Calculated properties

Crystal	Space group	Functional	Result
CsAgSiAs2	Cmme	r²SCAN+rVV10	volume 28.5 Å^3/atom
hexagonal CaZnSn	P63mc	r²SCAN	density of states at the Fermi energy including spin-orbit interaction 0.09 per eV per atom
hexagonal Mg2Cu3In3	P63/mcm	r²SCAN	unscreened plasma frequency 6.35 eV; √⟨v_F²⟩ 9.96 ×10⁵ m/s; electrical resistivity times electron MFP 12.8 ×10⁻¹⁶ Ω m²; minimum plasma frequency 5.98 eV; Drude plasma energy (maximum over directions) 7.04 eV; resistivity–mean free path product along the best axis 11.1 ×10⁻¹⁶ Ω m²
monoclinic Ba3Sc2(PO4)4	P21/c	r²SCAN	DOS effective mass md* of the conduction band 12 mₑ; effective DOS Nc (T = 300 K) 1.1e+21 cm⁻³; ΔE to next CB 0.00 eV; mh* 12 mₑ; valence-band density-of-states effective mass 9.9 mₑ; effective density of states at the valence band edge at room temperature 7.9e+20 cm⁻³